compound & system & functional & remark & initial-state contribution to the substrate-referenced oxygen 1s binding-energy shift [eV] \\
\hline
(101)-oriented α-cristobalite SiO$_2$ with a single-silanol surface concentration of 4.9 × 10¹⁴ cm⁻² & O atom (in C4H12NO3Si; bonded to 2 O) of the adsorbed product of the step O-SiMe2(NMe2)* + O3 → O-SiMe(NMe2)(CH2-OOOH)* (earlier: SiMe2(NMe2)2 binds at O-H and loses NMe2 as HNMe2), 0.61 nm⁻² coverage & r2SCAN ΔSCF on r2SCAN+rVV10 geometries & its lab check passed, but had no case like this; the product may have lower forms & 2.93 \\